First-principles data

## trigonal AlCu2InO4 (space group #164), (10-10) surface, 10.8 Å thick film
DFT-PBE results
surface energy γ: 0.4 J/m2

## FeCoNi2 (space group P4mm), (110) surface, 3.5 Å film
MEAM (force field) results
surface energy γ: 2.0 J/m2

## tetragonal FH3Na4 (space group #123), (110) surface, 9.6 Å thick film
DFT (LDA) results
remark: doubtful: it includes the strain energy of another functional's geometry
surface energy γ: 0.4 J/m2

## monoclinic CuF2 (space group P21/c), (001) surface, 9.4 Å film
DFT-r2SCAN results
remark: doubtful: it includes the strain energy of another functional's geometry
surface energy γ: 0.8 J/m2

## rhombohedral AlAs4In4P (space group #160), (11-20) surface, 8.6 Å thick film
PET-MAD-S 1.6 (machine-learned potential) results
surface energy γ: 0.6 J/m2

## tetragonal Cu2Sb2Sr (space group #129), (100) surface, 9.0 Å thick film
r2SCAN+D4 results
remark: doubtful: it includes the strain energy of another functional's geometry
surface energy γ: 0.8 J/m2

## hexagonal CuRh (space group #187), (11-20) surface, 6.7 Å thick film
DFT (LDA) results
remark: doubtful: it includes the strain energy of another functional's geometry
surface energy γ: 2.4 J/m2

## TiN (titanium nitride), (001) surface, 12.7 Å thick film
DFT-PBEsol results
remark: doubtful: it includes the strain energy of another functional's geometry
surface energy γ: 1.5 J/m2